Calculated properties

| formula | space group | system | method | remark | result |
|---|---|---|---|---|---|
| Mo | Im-3m | free-standing 0.45 nm thick (110) film, 2 atomic layers, 300 K, current along [1-1-1] | PBEsol + non-self-consistent spin-orbit coupling on rescaled r²SCAN geometries | not checked against measurements | width-normalised Sharvin conductance G_Sh/W 10.5 G₀/nm; specific ballistic conductance G_b/A 1.83 ×10¹⁵ S/m²; ratio of ballistic conductance per cross-sectional area to that of the bulk 1.43; fraction of bulk conductivity at the same constant scattering time 1.13 |
| isolated neutral V–Zn atom pair | - | lowest electronic state found, relative to the separate atoms | scalar-relativistic Hartree-Fock | not checked against measurements | interatomic potential at 2 Å 2.784 eV; interatomic potential at 2.2 Å 1.586 eV; interatomic potential at 2.4 Å 0.978 eV |
| oxygen vacancy (V_O) close to the interface between amorphous HfO₂ and amorphous In₂O₃ | - | 6.5 Å into the amorphous In2O3 from interface 1, at a site bonded to 4 In | DFT-r2SCAN | one site in one model; shallow levels aren't counted; a lower structure may be missing | stable charge state q for any E_F in the a-In₂O₃ gap 2 e |
| amorphous In-Ga-Zn-O (In:Ga:Zn = 5:1:3) | - | O atom (bonded to 2 In and 1 Zn; to 2 In, 1 Ga and 1 Zn without the defect; 2.11 Å from the defect) at an O vacancy holding one H (charge -1; as H on metal; the missing O was bonded to 3 In and 1 Zn; nearest metals In at 1.7 Å, Zn at 2.1 Å, In at 2.5 Å, In at 2.6 Å and In at 3.4 Å) | DFT-r2SCAN | not checked against measurements; a learned potential made the glass; it may ionize in a larger cell; metals trap two of the electrons, and in HSE06 such forms are almost never as stable as charge +1; without the cell's charged background, about 0.2 eV higher per unit of positive charge; with the core hole its sign may differ | initial-state contribution to the O 1s binding energy shift from the average over O atoms in the defect-free film -0.63 eV; initial-state O 1s core-level binding energy shift relative to the same atom in the defect-free structure -0.61 eV |
| AlN in non-crystalline form | - | reaction Al-N + HF → Al-F + H-N of one molecule with one Al-N bond, at one 2.09 Å bond picked for a low transition state, with the attacked Al bonded to 4 N, and the leaving N to 4 Al at angles of 107°, 107° and 130° to the bond | PBE0-D3(BJ) on r²SCAN+rVV10 geometries | a learned potential made the glass | calculated gamma-point energy gap of the simulation cell before exposure to the molecule 4.45 eV |
| N dangling bond (back-bonded to two Si) near the nitrided SiO₂/Si(001) interface | - | 1.9 Å into the amorphous SiO2 from interface 2, total charge 0, reaction: N-H + H′2 → N-H′ + HH′ | DFT-r2SCAN | one path at one site in one model; the same calculation in HSE06 missed its lab check | E_a,fwd 3.55 eV; activation energy for the reverse reaction, E_a,r 3.55 eV; reaction energy 0.00 eV |
| the gas-phase ion-pair formation e⁻ + TiF(OH) → TiF⁺ + OH⁻ + e⁻ | - | - | B2GP-PLYP-D3(BJ)//ωB97X-D3(BJ) | not checked against measurements | thermodynamic threshold energy at 0 K 10.46 eV |
| (100) surface of HfF₄ with one extra HfF₄ unit | - | reaction HfBr3* + F* → HfFBr3(g) at the added Hf atom (originally bonded to 6 F), 1.52 nm² cell | r²SCAN+rVV10 | not checked against measurements | ΔE_des of the etch product 1.84 eV |
| amorphous In-Ga-Zn-O (In:Ga:Zn = 4:2:3) | - | Ga atom (bonded to 4 O at 1.80 to 1.88 Å), defect-free, quenched sample 3 | HSE06 on r²SCAN geometries | such values missed their lab check; a learned potential made the glass; the sign means little, as η is near 1 | ⁷¹Ga quadrupole coupling C_Q (eQV_zz/h) -16.3 MHz |
| (101) facet of SiO₂ (α-cristobalite) terminated by NH₂ at an areal density of 4.9 nm⁻² | - | band of the symmetric C-H stretch of CH3 bonded to Si (3 modes per cell) at the reacting site after the step N-H* + SiMe3(NMe2) → N-SiMe3* + HNMe2, 1.6 nm² cell | r²SCAN+rVV10 | one of several forms of this termination; the product may have lower forms | average length of the stretching bonds 1.094 Å; bond-parallel Cartesian force constant k_∥ between the two bonded atoms 30.0 eV/Å² |
| RuO₃ on the (0001) surface of ruthenium precovered with 3.9 carbon atoms per nm² | - | 1.02 nm² cell | rev-vdW-DF2 | the layer rearranges into a higher form than its reference, and a lower one may exist; an adsorbed state may be short-lived; the search may have missed a lower arrangement of the layer | shortest bond from adsorbate Ru to surface Ru 2.57 Å; d(O_ads–Ru_surf), shortest 2.03 Å; ruthenium–oxygen bond length in the adsorbate 1.81 Å |
| isolated neutral Mo–Ru atom pair | - | lowest electronic state found, relative to the separate atoms | scalar-relativistic CCSD(T) | not checked against measurements | interatomic potential at 1 Å 179.8 eV; interatomic potential at 1.2 Å 62.06 eV; interatomic potential at 1.3 Å 34.97 eV |
| AlSb | F4̄3m, #216 | shear displacement of 1/6[112̄] across the (111) slip plane, in the glide set, under 3% compressive strain along the plane's normal, counting the work against that constant stress | DFT-r2SCAN | not checked against measurements | γ_us (normal relaxation only) 1232 mJ/m²; normalized displacement at the GSFE curve maximum, with atoms relaxed only normal to the fault plane 0.5; ideal shear strength (atoms relaxed only normal to the slip plane) 16.08 GPa; γ-surface energy at the full slip vector, atoms relaxed only perpendicular to the slip plane 43.4 mJ/m² |
| zinc-blende AlAs | - | O–H complex (O_{As}–Hᵢ), charge 0, Cs symmetry, local vibrational mode: the 2nd highest of 10 found about its light atoms, a bend or wag of H across its bonds to Al and Al | HSE06 at r²SCAN's lattice | further local modes may be missing | ω_harm (64-site cell, 1 k-point) 729 1/cm |
| bare Cu(111) surface | - | ordered monolayer of the sulfonic acid C6H6O3S (R-SO3H → RSO3* + ½ H2, R = phenyl) | optB88-vdW on rev-vdW-DF2 geometries | this kind of calculation missed its lab check | optimal packing density among 3.64, 4.55 and 5.21 (lowest energy per molecule) 4.55 molecules/nm² |
| O₂ on rutile-phase SnO₂(110) bearing 4.7 singly coordinated OH and 4.7 bridging OH per nm² | - | coverage 0.78 per nm², intact | rev-vdW-DF2//r²SCAN+rVV10 | not checked against measurements; depends on the slab's thickness | adsorbate binding energy E_b (more negative = stronger binding) -0.10 eV |
| m-HfO₂(001) with TiN(111) top and bottom electrodes | - | O atom (bonded to 2 Hf at 2.11 to 2.36 Å and 3 Ti at 2.12 to 2.38 Å; 1.4 Å outside the electrode's outer plane) in a stack | r²SCAN ΔSCF | atoms' shifts narrowly missed their lab check; one small model of the interface; the oxide's binding energies are probably too high | O 1s binding energy relative to the Fermi level, calibrated to one measured line 531.66 eV |
| polar orthorhombic (Pca21) HfO2 with Ce on 6.25% of the cation sites | - | (111) film at -2% biaxial strain, one quasi-random Hf30Ce2O64 cell, uniform polarization reversal with oxygen crossing the cation planes, through Pbcm | r²SCAN+rVV10 | not checked against measurements | energy barrier to polarisation reversal, ΔE_b 146.0 meV per formula unit; energy difference between the reversed and initial states at fixed dopant positions 5.8 meV per formula unit; half the switched polarization along c 67.4 μC/cm2; out-of-plane spontaneous polarization 40.2 μC/cm2 |
| a free-standing (100) film of 6 cation layers cut from rutile (P42/mnm) TiO2 | - | 2×2 cell, with 2 × (O added as a peroxide) on each face per 54 Å² cell | PBEsol on r²SCAN+rVV10 geometries | not checked against measurements; these methods wrongly put other TiO2 phases below rutile | total energy minus the energies of bulk rutile (P42/mnm) and isolated O₂ at 0 K 267.0 meV per cation |
| ordered Ga₀.₁₂₅Al₀.₈₇₅N | Cm, #8 | W replacing Al, an ordered alloy, on the 4b site with 4 N neighbours at a mean 1.89 Å | DFT-HSE06 | - | r_min(W–N), charge state q = 0 2.00 Å; off-center distance of the W dopant, charge state 0 0.21 Å; r_min(W–N), charge state q = -1 2.05 Å; off-center distance of the W dopant, charge state -1 0.51 Å; r_min(W–N), charge state q = -2 2.11 Å; off-center distance of the W dopant, charge state -2 0.26 Å |
| gaseous LaMe2 | - | name: dimethyllanthanum | binary-encounter-Bethe (BEB) theory on Hartree-Fock orbitals with an ωB97M-V threshold | not checked against measurements; Hartree-Fock's electronic state may differ from DFT's | Maxwellian electron-impact ionization rate coefficient at T_e = 2 eV 3.9e-15 m³/s; Maxwellian electron-impact ionization rate coefficient at T_e = 3 eV 1.4e-14 m³/s; Maxwellian electron-impact ionization rate coefficient at T_e = 5 eV 4.5e-14 m³/s; Maxwellian electron-impact ionization rate coefficient at T_e = 10 eV 1.4e-13 m³/s |
| low-density a-InGaZnO₄ (ρ = 5.24 g/cm³) | - | O atom (bonded to 2 In and 1 Ga; 3.45 Å from the defect) at interstitial H (charge -1; as H on metal; nearest metals Zn at 1.8 Å, In at 1.9 Å, Zn at 2.7 Å, Ga at 2.7 Å and In at 2.8 Å) | HSE06 on r²SCAN geometries | such values missed their lab check; a learned potential made the glass; usually not the lowest form at this charge; includes a lasting rearrangement of the glass | C_Q (e²qQ/h) of ¹⁷O 5.69 MHz |
| amorphous indium-gallium oxide (3:1 In:Ga) | - | Ga atom (neighbours O at 1.81, 1.84 and 1.85 Å; H at 1.58 Å; nearest metal In at 3.01 Å; 1.58 Å from the defect) at an O vacancy holding two H (charge +2; as one H on metal and a hydroxyl; the missing O was bonded to 1 In and 2 Ga; nearest metals Ga at 1.7 Å, Ga at 2.2 Å, In at 2.4 Å, In at 3.2 Å and Ga at 3.4 Å) | LAK on r²SCAN geometries | such values missed their lab check; a learned potential made the glass; includes a lasting rearrangement of the glass | ⁷¹Ga quadrupole coupling C_Q (eQV_zz/h) -11.4 MHz; asymmetry η_Q of the quadrupole coupling tensor 0.82 |
| amorphous In-Ga-Zn oxide (In:Ga:Zn = 2:2:1) | - | O atom (bonded to 2 In and 1 Zn; 3.73 Å from the defect) at interstitial H (charge -1; as a hydroxyl; nearest metals Ga at 2.3 Å, Ga at 2.8 Å, In at 2.9 Å, Zn at 2.9 Å and In at 3.3 Å) | DFT-r2SCAN | such values missed their lab check; a learned potential made the glass; metals trap two of the electrons, and in HSE06 such forms are almost never as stable as charge +1; includes a lasting rearrangement of the glass | C_Q (e²qQ/h) of ¹⁷O 5.25 MHz; asymmetry η_Q of the quadrupole coupling tensor 0.45 |
| TaC | Fm-3m | randomly placed Ti atoms on Ta sites, 12.0 per 100 lattice sites, or 24% of the Ta sites | r²SCAN on PBEsol geometries | - | approximate Ta share of the projected DOS at the Fermi level 61 %; approximate C share of the projected DOS at the Fermi level 16 %; approximate Ti share of the projected DOS at the Fermi level 22 % |
| Ru(acac)3 adsorbed on 4H-SiC(0001), with one OH on each top Si atom | - | coverage 0.56 per nm², intact | r²SCAN+rVV10 | an idealized termination | closest nonbonded contact between adsorbate H and surface O 2.21 Å; largest change in Ru–O bond distance upon adsorption 0.034 Å; largest change in C–O bond distance upon adsorption 0.017 Å; maximum change in C–C bond length upon adsorption 0.015 Å |
| Si–O bond cleavage in the silicon cluster model Si(SiH₃)₃-OH by H₃PO₄ in aqueous solution | - | 3 further explicit waters, etchant at 1 mol/L, direct path with no adduct | PBE0-D3(BJ)/SMD//B3LYP-D4 | this method missed its lab check | complexation free energy at 25 °C (reactant complex minus separated reactants) 13.7 kJ/mol; Gibbs energy of the transition state relative to the separated reactants (Si-O forms, Si-O breaks and H transfer, 25 °C) 59.8 kJ/mol; G(product complex) − G(separated reactants) at 25 °C 0.4 kJ/mol |
| decomposition of chemisorbed or physisorbed AlClI₃ to surface-bound AlI₃ and Cl on Al/Rh-terminated RhAl(110) | - | - | harmonic transition-state theory on rev-vdW-DF2 | this method missed its lab check on barriers; only an estimate, as no saddle converged; further bonds break past the saddle | lg(k_fwd/s⁻¹) at 200 °C 8.2; lg(k_fwd/s⁻¹) at 300 °C 9.1; lg(k_fwd/s⁻¹) at 400 °C 9.7; base-10 logarithm of the per-site reverse rate constant in s⁻¹ at 300 °C and unit coverages 5.4 |
| amorphous Ru2Al3 | - | melt-quenched, atoms at rest | PBEsol + Kubo-Greenwood | the same calculation in r2SCAN missed its lab check on glasses; the true value may be far higher, owing to localization; a learned potential made the glass | ρ_0 316 μΩ cm |
| amorphous In-Ga oxide (In:Ga = 1:1) | - | O atom (bonded to 1 In and 2 Ga; to 2 In and 2 Ga without the defect; 3.88 Å from the defect) at interstitial H (charge -1; as a hydroxyl; nearest metals In at 2.4 Å, In at 2.5 Å, Ga at 2.8 Å, In at 2.9 Å and In at 3.0 Å) | DFT-r2SCAN | not checked against measurements; a learned potential made the glass; it may ionize in a larger cell; metals trap two of the electrons, and in HSE06 such forms are almost never as stable as charge +1; includes a lasting rearrangement of the glass; without the cell's charged background, about 0.2 eV higher per unit of positive charge; with the core hole its sign may differ | initial-state contribution to the O 1s binding energy shift from the average over O atoms in the defect-free film 0.24 eV; initial-state O 1s core-level binding energy shift relative to the same atom in the defect-free structure 0.06 eV |
| single W atom on freestanding h-BN monolayer with a 21.8° tilt grain boundary of pentagon-heptagon (5-7) pairs containing N-N bonds | - | where it lands from above | r²SCAN+rVV10 | this method missed its lab check | h above the central plane of the sheet 2.65 Å |
| V_O near the interface of amorphous HfO₂ deposited on monolayer WSe₂ | - | 2.0 Å into the amorphous HfO2 from interface 2, at a site bonded to 3 Hf | HSE06+D3(BJ) | one site in one model | total spin magnetization in charge state +1 1 Bohr magnetons; minimum hafnium–hafnium separation across the vacancy in the +1 charge state 3.47 Å; largest local magnetic moment by Hirshfeld analysis, on Hf, charge state +1 0.33 Bohr magnetons |